Formula, Symmetry, Functional, net magnetic moment μ [μ_B/atom]
CsIr2Sb2, I4/mmm, r²SCAN+rVV10, 0.00
LiWAsO6, P42nm, r²SCAN, 0.00
tetradymite-type Sb2SeTe2, -, r²SCAN, 0.00
Ag2Al2S3Te, C2, HSE06, 0.00